Formula  Space group  Functional  E_form [eV per atom]
TaS4  P4/mcc  SCAN  -0.64